DFT results

- fluorinated w-ZnO(10-10), 11.9 F nm⁻², surface O atom (bonded to 2 Zn, and to B of the adsorbate; 1.5 Å below the adsorbate-free surface's top heavy atom) beside reacted BCl3 (split into BCl2 (on O) and Cl (on Zn)), coverage 0.75 per nm²: HSE06 ΔSCF on r2SCAN+rVV10 geometries (remark: its lab check passed, but had no case like this; the surface is metastable, as it has a lower form; other products may be lower) O 1s BE (vs. E_vac of the adsorbate-free surface, one-point calibration to experiment) 538.90 eV, O 1s relative binding energy (substrate line set to zero) 1.66 eV
- amorphous Al2O3 bearing 7.2 OH groups per square nanometer, O atom (bonded to C and Hf; one of 3 alike) of intact adsorbed Hf(OEt)4, coverage 0.45 per nm²: r2SCAN ΔSCF on r2SCAN+rVV10 geometries (remark: its lab check passed, but had no case like this; one small patch, and a learned potential made the glass; the surface is metastable, as it has a lower form; a bond of the surface opens) O 1s BE (vs. E_vac of the adsorbate-free surface, one-point calibration to experiment) 535.39 eV, O 1s relative binding energy (substrate line set to zero) -0.64 eV, initial-state contribution to the O 1s core-level shift relative to the substrate peak -0.53 eV, ΔBE_final(O 1s) vs. substrate peak -0.11 eV